Computed values

dehydrated a-SiO₂ (1.4 free OH nm⁻², strained and exposed Si), reaction Ge2H6 → GeH2(GeH3)* + H* (opening one of the surface's Si-O bonds), lateral cell area: 1.45 nm²; r²SCAN+rVV10 (remark: not checked against measurements; one patch of a glass that a learned potential made; the slab has a lower form); ΔE, separated reactants → adsorbed products: -1.06 eV
the reaction cyclo[C(CH)CHCHCHCH]* → CHCHCHCHCCH* on Si-terminated PtSi(011) (axes b < a < c); optB88-vdW//rev-vdW-DF2 (remark: not checked against measurements); surface reaction energy ΔE, each adsorbate in its own cell: 0.34 eV
CH₂CH₂OH(a) → CH₂CHOH(a) + H(a) on the Ni(111) facet; optB88-vdW//rev-vdW-DF2 (remark: not checked against measurements); surface reaction energy ΔE, each adsorbate in its own cell: -0.18 eV
Rh(CO)₄* dissociation to Rh(CO)₃* + CO* on CO-precovered Rh(111) (4.0 CO nm⁻²), simulation cell of 1.01 nm² in the surface plane; rev-vdW-DF2 (remark: this method puts whole depositions too far uphill; a ligand is bound by another atom than usual); surface reaction energy ΔE, each adsorbate in its own cell: -0.50 eV
CH₃CH₂CH₃* dissociation to CH₃CH₂CH₂* + H* on the (110) face of the γ phase of TiAl, Al-terminated; RPBE//rev-vdW-DF2 (remark: not checked against measurements); surface reaction energy ΔE, each adsorbate in its own cell: 0.39 eV
the reaction SiH4* + I* → SiH3* + HI* on Si-terminated Mo3Si(110); rev-vdW-DF2 (remark: not checked against measurements); surface reaction energy ΔE, each adsorbate in its own cell: 1.11 eV
surface reaction AlH(CH₃)₂Cl(ads) + RhCl₂(ads) → AlH(CH₃)Cl(ads) + Rh(CH₃)Cl₂(ads) on Al/Rh-terminated RhAl(110); r²SCAN+rVV10//rev-vdW-DF2 (remark: this method puts whole depositions too far uphill; a bond is so stretched that an adsorbate may be little more than its pieces); surface reaction energy ΔE, each adsorbate in its own cell: 0.19 eV
CH₃N* -> CH₃* + N* on IrSi(011) with Si termination, in the b < a < c setting; r²SCAN+rVV10//rev-vdW-DF2 (remark: not checked against measurements); surface reaction energy ΔE, each adsorbate in its own cell: 0.10 eV
formation of Al(N(CH₃)₂)3Cl* and TiCl₃* from Al(N(CH₃)₂)3* and TiCl₄* on the Al termination of Al₃Ti(110); rev-vdW-DF2 (remark: this method puts whole depositions too far uphill); surface reaction energy ΔE, each adsorbate in its own cell: 0.55 eV
elementary step HCOOH* + * → HCO* + OH* on Mo(321); optB88-vdW//rev-vdW-DF2 (remark: not checked against measurements); surface reaction energy ΔE, each adsorbate in its own cell: -1.85 eV
a-Al₂O₃ slab with 7.2 surface OH per nm², reaction O-H* + PH2(tBu) → O-PH2* + isobutane (PH2(tBu) = (tert-butyl)phosphine), lateral cell area: 1.11 nm²; HSE06-D3(BJ)//r²SCAN+rVV10 (remark: not checked against measurements; one patch of a glass that a learned potential made; other bonds change too; the slab has a lower form); ΔE, separated reactants → adsorbed products: -1.12 eV; ΔE_rxn (separated reactants → separated products): -0.66 eV; byproduct desorption energy, E_des: 0.46 eV
Si(110) with a full layer of F, one on each top Si atom, etch step (*Si)SiF3 + F(g) → *Si• + SiF4(g) (F• breaking the last Si-Si back bond; once the site has reacted with 2 F2), lateral cell area of 1.25 nm²; rev-vdW-DF2//r²SCAN+rVV10 (remark: not checked against measurements); ΔE_rxn (separated reactants → separated products): -5.57 eV; reaction energy before product desorption, relative to the separated reactants: -5.76 eV; reaction energy of the product desorption step: 0.20 eV
reaction Ti(N(CH3)2)3(Cp)* → Ti(CH3NCH2)(N(CH3)2)2(Cp)* + H* on Si-terminated TiSi(210) (axes b < c < a); r²SCAN+rVV10//rev-vdW-DF2 (remark: this method puts whole depositions too far uphill); surface reaction energy ΔE, each adsorbate in its own cell: 0.23 eV
2×1-reconstructed Si₀.₅Ge₀.₅(100) surface, one Cl per dimer atom, etch step (*Ge)(*Si)SiCl2 + Cl2(g) → (*Si)SiCl3 + *GeCl (Cl2 breaking the Si-Ge back bond; once the site has reacted with 1 Cl2), lateral cell area of 1.22 nm²; rev-vdW-DF2//r²SCAN+rVV10 (remark: not checked against measurements; includes the strain of a crowded layer; one random arrangement of the alloy; other bonds change too); minimum ΔE_rxn over the sites sampled (separated reactants → product): -1.96 eV
the reaction CH3OH* → CH3* + OH* on Ni/Si-terminated NiSi(111); rev-vdW-DF2 (remark: not checked against measurements); surface reaction energy ΔE, each adsorbate in its own cell: -2.18 eV
CCHCCHCH(C)O(a) → CCHCCCH(C)O(a) + H(a) on the Ru(101̄5) facet; optB88-vdW//rev-vdW-DF2 (remark: not checked against measurements); surface reaction energy ΔE, each adsorbate in its own cell: 0.27 eV
the reaction CCHCHCC* → CHCHCC* + C* on Mo/N-terminated β-Mo2N(001); optB88-vdW//rev-vdW-DF2 (remark: not checked against measurements); surface reaction energy ΔE, each adsorbate in its own cell: -0.43 eV
the reaction Al(CH3)2* + WCl5* → Al(CH3)2Cl* + WCl4* on W(110); RPBE//rev-vdW-DF2 (remark: this method puts whole depositions too far uphill); surface reaction energy ΔE, each adsorbate in its own cell: -0.43 eV
surface reaction Al(N(CH₃)₂)2(Me-amd)(ads) → Al(N(CH₃)₂)(Me-amd)(ads) + N(CH₃)₂(ads) on Al/Co-terminated CoAl(110), Me-amd: N,N'-dimethylacetamidinate; rev-vdW-DF2 (remark: this method puts whole depositions too far uphill); surface reaction energy ΔE, each adsorbate in its own cell: -0.66 eV
amorphous Si3N4 with 4.3 NH2 and 4.3 NH per nm², reaction N-H* + Hf(MeCp)2Me2 → N-Hf(MeCp)2Me* + CH4 (Hf(MeCp)2Me2 = dimethylbis(methylcyclopentadienyl)hafnium) at a full inhibitor layer of acetic acid (bound by AcOH + NH2* → C2H3O2* + NH3; 4.3 per nm²), 1.16 nm² cell; HSE06-D3(BJ)//r²SCAN+rVV10 (remark: not checked against measurements; a spectator ligand has slipped on or left its metal; its edge-sharing tetrahedra may be unusually reactive; one patch of a glass that a learned potential made; the slab has a lower form); ΔE, separated reactants → adsorbed products: 0.47 eV; ΔE_rxn (separated reactants → separated products): 0.18 eV
monoclinic ZrO₂(1̄11) ALD starting surface with 4.5 bridging hydroxyls (OH) per nm², reaction O-H* + O-Hf(C5H5)(NMe2)2* → (O)2Hf(C5H5)(NMe2)* + HNMe2 (later ligand exchange; following O-H* + HfCp(NMe2)3 → O-Hf(C5H5)(NMe2)2* + HNMe2; the grafted Hf is bonded to two O of the surface), 1.33 nm² slab cell; rev-vdW-DF2//r²SCAN+rVV10 (remark: not checked against measurements); reaction energy to the separated products: 0.31 eV; reaction energy including product desorption, at the best site found: 0.04 eV; E_rxn, adsorbed final state, no desorption: -0.07 eV; E_des (product): 0.37 eV
surface reaction cyclo[CCH₂CH₂CCHCH₂CH₂CH](ads) → cyclo[CCCH₂CH₂CCHCH₂CH₂](ads) + H(ads) on Ir(211); r²SCAN+rVV10//rev-vdW-DF2 (remark: not checked against measurements); surface reaction energy ΔE, each adsorbate in its own cell: -1.05 eV
transfer of an N,N'-diisopropylacetamidinato ligand from Al(iPr-amd)Cl₂* to the Al/Ni-terminated NiAl(110) surface, leaving AlCl₂*, iPr-amd: N,N'-diisopropylacetamidinate; rev-vdW-DF2 (remark: this method puts whole depositions too far uphill); surface reaction energy ΔE, each adsorbate in its own cell: 0.17 eV
pristine (100) surface of TiN, reaction BuSH → SH* + C4H9* (BuSH = butanethiol), lateral cell area: 1.16 nm²; rev-vdW-DF2//r²SCAN+rVV10 (remark: not checked against measurements); ΔE, separated reactants → adsorbed products: -1.20 eV
reaction Ru(acac)2(CO)2* → Ru(acac)(CO)2* + acac* on Al-terminated RuAl(100), acac: acetylacetonate; rev-vdW-DF2 (remark: this method puts whole depositions too far uphill); surface reaction energy ΔE, each adsorbate in its own cell: -2.04 eV
a-HfSiO₄, reaction Hf-O + NH3 → Hf-NH2 + H-O of one molecule with one Hf-O bond, one typical site with d(Hf–O) = 2.11 Å, CN(attacked Hf) = 6 O, CN(leaving O) = 1 Si + 2 Hf, angles at O = 92° and 135° to this bond; PBE0-D3(BJ) on r²SCAN+rVV10 geometries (remark: the same calculation in r2SCAN+rVV10 missed its lab check on reaction energies; a learned potential made the glass; other bonds change too; the search is unsure in glasses with a metal; the attacked bond doesn't fully break); E(product) − E(empty glass) − E(free molecule): 1.37 eV
Al(C₂H₅)₂Br* → Al(C₂H₅)₂* + Br* on the Al-terminated Al₃Ta(110) surface; r²SCAN+rVV10//rev-vdW-DF2 (remark: this method puts whole depositions too far uphill); surface reaction energy ΔE, each adsorbate in its own cell: 0.50 eV
SiHF₂* ⟶ SiF₂* + H* at the Si-terminated (011) facet of RhSi (MnP structure type, lattice constants b < a < c); r²SCAN+rVV10//rev-vdW-DF2 (remark: not checked against measurements); surface reaction energy ΔE, each adsorbate in its own cell: -0.23 eV
SiBrCl₂* → SiBrCl* + Cl* on C49 TiSi₂(021) (Si-terminated, a < c < b setting); RPBE//rev-vdW-DF2 (remark: not checked against measurements); surface reaction energy ΔE, each adsorbate in its own cell: -0.51 eV
the reaction CCCC* → 2 C2* on Si-terminated tetragonal WSi2(112); RPBE//rev-vdW-DF2 (remark: not checked against measurements); surface reaction energy ΔE, each adsorbate in its own cell: 0.77 eV
fluorinated β-Ga₂O₃ (010) surface with an F coverage of 11.6 nm⁻², ligand transfer F* + AlCl(CH3)2 → Cl* + AlF(CH3)2, which hands Cl to a top Ga atom (originally bonded to 3 F and 2 O; already with 1 Cl in place of as many F), lateral cell area of 1.37 nm²; rev-vdW-DF2//r²SCAN+rVV10 (remark: not checked against measurements; other bonds change too; the ligand ends on another atom; the surface is metastable, as it has a lower form); ΔE_rxn (separated reactants → separated products): -0.57 eV; reaction energy of the product desorption step: 1.10 eV
a-Al₂SiO₅, reaction Al-O + H2O → Al-OH + H-O of one molecule with one Al-O bond, reaction at one typical 1.87 Å bond, where the attacked Al has 5 O ligands and the departing O binds 4 Al at 84°, 123° and 138° to that bond; r²SCAN+rVV10 (remark: this method missed its lab check on reaction energies; a learned potential made the glass; other bonds change too; the search is unsure in glasses with a metal); E(product) − E(empty glass) − E(free molecule): 0.56 eV